Calculated properties

With transition-state theory on HSE06-D3(BJ)//r2SCAN+rVV10 with a ωB97M-V cluster correction, we obtain for the reaction O-GeCl3* + H2O → O-GeCl2(OH)* + HCl (co-reactant's ligand exchange; following O-H* + GeCl4 → O-GeCl3* + HCl; the grafted Ge is bonded to one O of the surface) on α-cristobalite SiO2(101) with 4.9 single silanols per nm² (1.63 nm² cell) (remark: r2SCAN+rVV10 missed its lab check on barriers) a base-10 log of the elementary-step rate constant, in s⁻¹, from the adsorbed initial state at 300 °C of 3.1 and a base-10 log of the elementary-step rate constant, in s⁻¹, from the adsorbed initial state at 400 °C of 4.2.

Calculations on Ti substituting for Co at the (112)[11̄0] Σ3 symmetric tilt grain boundary in fluorite-type CoSi₂ (1 solute atom per 1.04 nm²) with DFT (PBEsol) (remark: not checked against measurements; the fracture surfaces are metastable) yield a change in Griffith work of interfacial separation per solute atom (Rice-Wang, negative if embrittling), solute at the energetically preferred site on either fracture surface of -1.40 eV.

With HSE06 on r2SCAN geometries, we obtain for an O atom (bonded to 1 In and 3 Zn; 3.31 Å from the defect) at an O vacancy (charge +2; the missing O was bonded to 4 Zn; nearest metals Zn at 2.2 Å, Zn at 2.4 Å, Zn at 2.5 Å, Zn at 2.8 Å and Zn at 3.5 Å) in a-In-Zn-O (cation ratio In:Zn = 1:3) (remark: such values missed their lab check; a learned potential made the glass; the sign means little, as η is near 1) a C_Q(¹⁷O) of 2.57 MHz.

Calculations on the complex formed by a B-for-C substitution and a Mg-for-Si substitution (BC–MgSi) in 4H-carborundum (on the quasi-cubic site of C and the quasi-cubic site of Si, net spin 1 μB at charge +2 and 2 μB at charge +1) with r2SCAN meta-GGA (remark: it has rearranged away from the named sites; one charge is never the lowest (negative U); the same atoms are lower as another defect) yield a mass-weighted structural difference ΔQ = (Σ mi ΔR_i²)^½ between charge states +2 and +1 of 1.32 amu^½ Å and a max. atomic displacement, +2/+1 of 0.14 Å.

Calculations on rutile TiO₂ with 2 Ti replaced by Ga and 1 oxygen vacancy in a supercell of 8 formula units (lowest-energy arrangement considered, (101) film with in-plane lattice parameters fixed to those of RuO₂, SG P1, axes as in ideal rutile) with r2SCAN+rVV10 (remark: not checked against measurements; for one orientation of the dopants; the film keeps a shear from its dopants' order; undoped rutile TiO2 comes out much too soft; includes local shifts around the defects) yield an ionic polarization P_ion (nominal charges) of 10.8 μC/cm2.

Calculations on a C atom (in C5MoO5; bonded to O and Mo, and to N of the surface; C-O 1.35 Å, C-Mo 2.46 Å, C-surface N 1.33 Å) of reacted Mo(CO)6 (split into C5MoO5 (on N and Si) and CO (on N and Si)) on bare β-Si3N4(0001) (coverage 0.67 per nm²) with PBEsol ΔSCF on r2SCAN+rVV10 geometries (remark: not checked against measurements; the surface is metastable, as it has a lower form; other products may be lower; less sure, as electrons probably drifted into a level that the hole pulls down) yield a C 1s XPS binding-energy shift w.r.t. C bonded to O and Mo in gas-phase hexacarbonylmolybdenum(0) of -0.94 eV.

With r2SCAN meta-GGA, we obtain for Hf migration by the vacancy mechanism in MoN in Pnma (on Mo's site, paired with a vacancy of Mo, axes b < c < a) (remark: not checked against measurements; the perfect host can distort, which makes this less sure; a structure wasn't relaxed in its final electronic state) a binding energy of the solute–vacancy pair (positive values mean binding) of 0.67 eV.

With r2SCAN meta-GGA, we obtain for N-on-O substitutional defect near the amorphous Al₂O₃/amorphous InGaZn₄O₇ heterointerface (interface 1, depth 5.2 Å into a-Al₂O₃, 3 aluminum neighbors) (remark: one site in one model; the same calculation in HSE06 missed its lab check) a thermodynamic transition level ε(+1/-1) relative to the valence band maximum of amorphous InGaZn₄O₇ of 1.16 eV.

With r2SCAN+rVV10, we obtain for a C atom (in C6H15O3Ti; bonded to H, O and 2 C; one of 2 alike) of the adsorbed product of the step O-Ti(OiPr)3* + H2O → O-Ti(OH)(OiPr)2* + iPrOH (earlier: Ti(OiPr)4 binds at O-H and loses OiPr as iPrOH) on a-InGaZnO₄ functionalized with OH at 6.9 groups/nm² (surface concentration Γ = 0.86 nm⁻²) (remark: one small patch, and a learned potential made the glass; the surface is metastable, as it has a lower form; the product may have lower forms) a bond distance R(C–H) of 1.10 Å, a bond distance R(C–O) of 1.42 Å, a carbon–carbon bond length of 1.52 Å and a z coordinate relative to the highest non-hydrogen atom of the slab without adsorbate of 2.6 Å.

With RPBE//rev-vdW-DF2, we obtain for the reaction TiCpCl* → TiCl* + (Cp)* on Si/Ti-terminated Ti5Si3(0001) (remark: this method puts whole depositions too far uphill; the program warned about an electronic state) a reaction energy for separately adsorbed reactants and products of 0.18 eV.

Calculations on a Bi-for-Y substitution (BiY) in YAl₃N₄ in Cm (ordered alloy) with HSE06 hybrid DFT yield a shortest Bi–N separation, defect charge +2 of 2.04 Å, a magnitude of the Bi displacement from its lattice site for defect charge +2 of 0.04 Å, a shortest Bi–N separation, defect charge +1 of 2.11 Å, a magnitude of the Bi displacement from its lattice site for defect charge +1 of 0.07 Å, a shortest Bi–N separation, defect charge 0 of 2.17 Å and a magnitude of the Bi displacement from its lattice site for defect charge 0 of 0.07 Å.

Calculations on gaseous BMe2(thf) (name: dimethyl(tetrahydrofuran)boron) with ωB97M-V//ωB97X-D3(BJ) (remark: not checked against measurements) yield an AIE of 3.70 eV.

Calculations on Sb on Y's site in cubic Y2O3 in Ia-3 (on the Y site with 6 O neighbours at a mean 2.28 Å, net spin 1 μB at charge -3 and 0 μB at charge -4) with HSE06 hybrid DFT (remark: it has rearranged away from the named sites; one charge is never the lowest (negative U); the same atoms are lower as another defect; such barriers missed their lab check, and real ones can be far lower) yield a classical electron capture barrier at charge -3 from the configuration coordinate diagram of 0.04 eV and an electron capture barrier from Marcus theory (initial charge state -3) of 0.04 eV.

With LAK on r2SCAN geometries, we obtain for a Zn atom (bonded to 4 O at 1.94 to 2.06 Å) in a-In-Zn-O (cation ratio In:Zn = 1:2) (pristine structure from quench run 5) (remark: such values missed their lab check; a learned potential made the glass) a nuclear quadrupole coupling constant C_Q of ⁶⁷Zn of 39.3 MHz.

Calculations on the reaction Al(CH3)2Cl* + RuCl4* → Al(CH3)2Cl2* + RuCl3* on Al/Ru-terminated RuAl(110) with harmonic transition-state theory on optB88-vdW//rev-vdW-DF2 (remark: the same calculation in rev-vdW-DF2 missed its lab check on barriers; a bond is so stretched that an adsorbate may be little more than its pieces; close to its periodic image, so may depend on the cell's size; only an estimate, as no saddle converged; further bonds break past the saddle) yield a log10 of the backward rate constant in site⁻¹ s⁻¹ at 300 °C and unit coverages of 5.5.

Calculations on the first intermediate in the aqueous cleavage of the Ge-O bond of GeF3-OSiH3 (a cluster model of SiGe's oxide) by acid hydrolysis with H3O⁺ (3 further explicit waters, etchant at 1 mol/L, associative path; at this point: adduct) with ωB97M-V/SMD//B3LYP-D4 yield a Ge-O Wiberg bond order (bond to the leaving group) of 0.70, an IAO charge on the central Ge atom of 1.91 e and an IAO partial charge of the leaving oxygen atom of -0.94 e.

With r2SCAN+rVV10, we obtain for tetragonal P42/nmc HfO₂ containing 12.5 Y atoms per 100 cation sites and 3.12 compensating vacancies per 100 O sites (dopants successively filling adjacent cation sheets normal to the polar phase's [010] direction) (relaxed lattice, Hf₂₈Y₄O₆₂ simulation cell) (remark: the tetragonal cell is distorted, and is tetragonal only on average) a mass density ρ of 9.832 g/cm3 and an effective infrared-active mode frequency of 267 1/cm.

With HSE06 hybrid DFT, we obtain for the complex formed by a Hf-for-Al substitution and a Zr-for-Al substitution (HfAl–ZrAl) in α-aluminum(III) oxide in R3̄c (charge +1, spin 1/2, about C3 symmetry, nucleus: O with 3 Al at 1.85 to 2.01 Å and 1 Hf at 2.00 Å, 4.04 Å from the atom with the most spin, mean of 3 alike) a ¹⁷O hyperfine coupling (Axx + Ayy + Azz)/3 of -0.96 MHz, an A_dip(¹⁷O) (A∥ = A_iso + 2A_dip) of -1.58 MHz, an atomic spin population (Voronoi partitioning) of 0.013 electrons and an atomic p spin population ρp (PAW sphere) of 0.004 electrons.

Calculations on the gas-phase protolysis Si(CH3)(N(CH3)2)(NH2)2 + NH3 → Si(N(CH3)2)(NH2)3 + CH4 with PW6B95-D3(BJ)//ωB97X-D3(BJ) yield an enthalpy of reaction at 298 K of -71.8 kJ/mol.

With r2SCAN+rVV10, we obtain for initially bare α-MoO3(010), after adsorbing 5.4 HCl per nm² (1.29 nm² cell) (remark: a rebuilt layer, which a real surface needn't reach; from a provisional projection; the slab may be too thin) an initial-state average ICOHP of the back bonds to O left unbroken, for surface Mo that gains 1 added Cl neighbours of -5.62 eV and an ICOHP_avg,after of retained Mo–O back bonds for surface Mo coordinated by 1 added Cl of -6.43 eV.

Calculations on an F atom (in F5W; bonded to W) of the adsorbed product of the step N-H* + WF6 → N-WF5* + HF on TiN(111), with a full layer of NH in the places of the next N (coverage 1.08 per nm²) with PBEsol ΔSCF on r2SCAN+rVV10 geometries (remark: its lab check passed, but had no case like this; an idealized termination; the product may have lower forms; a charge-transfer final state, so the main line may lie higher) yield an EB(F 1s) (EF = 0, calibrated to one experimental line) of 683.72 eV.

Calculations on the second intermediate minimum on the reaction profile for Si–N scission by H₂F₃⁻ in the water-solvated silicon nitride model cluster Si(NHSiH₃)(NH₂)₂-NHSiH₃ (3 further explicit waters, etchant at 1 mol/L, associative path; at this point: adduct) with B3LYP-D4/C-PCM yield a Si–N distance to the leaving group of 1.724 Å, a silicon–fluorine distance in the new bond of 1.731 Å and a new bond–leaving group bond angle of 91 °.

With LAK on r2SCAN geometries, we obtain for a Ga atom (bonded to 4 O; 3.42 Å from the defect) at an O vacancy (charge +2; the missing O was bonded to 1 Ga and 3 Zn; nearest metals Ga at 2.0 Å, Zn at 2.1 Å, Zn at 2.7 Å, Zn at 2.8 Å and Ga at 3.4 Å) in amorphous mixed oxide of indium, gallium and zinc in the atomic proportions 1:3:6 (remark: such values missed their lab check; a learned potential made the glass) a quadrupole interaction constant C_Q of the ⁷¹Ga nucleus of -12.2 MHz.

Calculations on the complex formed by a P-for-Si substitution and an O vacancy defect (PSi–VO) in zircon-type hafnium(IV) silicate (charge 0, spin 1/2, about Cs symmetry, nucleus: Hf with 7 O at 2.11 to 2.28 Å, 3.58 Å from the atom with the most spin) with r2SCAN on HSE06 geometries (remark: hardly checked against measurements for such a metal; this charge is never the stable one; the orbital term is left out, and may be large; the isotropic part lacks core polarization) yield an isotropic component of the ¹⁷⁷Hf hyperfine tensor of 73.7 MHz and a ¹⁷⁷Hf anisotropic hyperfine parameter b (A∥ = a + 2b) of 6.50 MHz.

Calculations on the etch step F2(g) → F (on a further Si and a further Si) + F (on the site's neighbour Si), with the surface's Si-Si parted (the first reaction of F2 near the Si-Si dimer bond of (*Si)2(*SiH)SiH; biaxially strained by -2%) on Si(100)-(2×1):H with one H per dimer atom (A_cell = 1.14 nm²) with r2SCAN+rVV10 (remark: this method missed its lab check on barriers; another bond may react more easily; no saddle was found) yield an Ea from the start of the path of 0.00 eV.

With r2SCAN meta-GGA, we obtain for the complex formed by a F-for-O substitution and a La-for-Hf substitution (FO–LaHf) in m-hafnium(IV) oxide (charge state -2, at the O site coordinated by 3 Hf at 2.04–2.14 Å) a Bader charge of one O atom 2.9 Å from the defect center (higher value of the 2 types at that distance) of -1.28 e, a Bader charge of one O atom 3.0 Å from the defect center of -1.29 e, a partial charge q from Bader analysis of one O atom 3.1 Å away from the defect center, the lower in signed value of 2 types there of -1.39 e, a Bader charge of one O atom 3.1 Å from the defect center (higher value of the 2 types at that distance) of -1.29 e, a Bader charge of one Hf atom 3.4 Å from the defect center of 2.65 e and a Bader charge of one O atom 3.6 Å from the defect center of -1.35 e.

Calculations on an ordered monolayer of the aminosilane C8H21NSi (O-H* + R-SiMe2(NMe2) → O-SiMe2R* + HNMe2, R = butyl) on hydroxylated wurtzite ZnO(0001), with 5.6 bridging OH per nm² (packing density 2.77 molecules/nm², 1 per supercell) with r2SCAN+rVV10 on rev-vdW-DF2 geometries (remark: not checked against measurements; the polar slab has an unscreened field) yield an average reaction energy per adsorbate (uncoated surface and gas as reference, negative = favourable) of -1.26 eV.

With r2SCAN meta-GGA, we obtain for a free-standing 1.2 nm diameter [2-1-10] nanowire of Pd2Al3 in P-3m1 (30 atoms per repeat, as Al18Pd12) (remark: not checked against measurements) an excess energy with respect to bulk at 0 K of 0.621 eV per atom and a (E − E_bulk)/A at 0 K (A the nominal surface area) of 1.88 J/m².

With transition-state theory with Eckart tunneling on r2SCAN-D4//ωB97X-D3(BJ), we obtain for the gas-phase ligand exchange Ru(MeCp)2 + AlCl3 → Ru(MeCp)Cl + Al(MeCp)Cl2 (remark: not checked against measurements; in ωB97M-V at 300 °C it's limited by the products' separation, so only an upper bound) a log10 rate constant (cm3 molecule-1 s-1, 100 °C, high-P limit) of -39.4, a log10 rate constant (cm3 molecule-1 s-1, 200 °C, high-P limit) of -32.7, a log10 rate constant (cm3 molecule-1 s-1, 300 °C, high-P limit) of -28.3 and a log10 rate constant (cm3 molecule-1 s-1, 400 °C, high-P limit) of -25.2.

Calculations on HfF* + H* → Hf* + HF* on Hf/N-terminated HfN(100) with rev-vdW-DF2 (remark: this method missed its lab check; freeing the products takes more than this barrier; a lower minimum lies just before the saddle; only an estimate, as no saddle converged; a reactant or product has no intact minimum) yield an activation barrier with respect to the separately adsorbed reactants of 2.68 eV.

Calculations on the recoil ejection of Cu from the surface of initially adsorbate-free Cu(111) slab with H added at an areal density of 4.6 nm⁻² (Cu kicked along the outward surface normal with 5.359 eV, bonded by 9 Cu-Cu and 2 Cu-H bonds, 0.91 Å beneath the topmost atom, 0.66 nm² supercell, T = 0 K, single trajectory) with r2SCAN molecular dynamics yield a backward pull on the Cu atom 132.06 fs into the trajectory of 0.74 eV/Å and a backward pull on the Cu atom 184.88 fs into the trajectory of 0.22 eV/Å.

Calculations on monoclinic ZrO₂, space group P21/c, with Ca on 6.25% and Ta on 12.5% of cation sites (zero external stress, random alloy modelled by one Zr₂₆Ta₄Ca₂O₆₄ SQS) with DFT (PBEsol) (remark: not checked against measurements) yield a shortest axis of the pseudocubic unit cell of 5.126 Å, an intermediate pseudocubic lattice parameter of 5.205 Å and a longest cell edge in the pseudocubic setting of 5.285 Å.